Computed values

FePdB2 in Amm2
functional: PET-OMat-S (machine-learned potential)
remark: without LO-TO splitting
highest zone-center phonon: 722 cm-1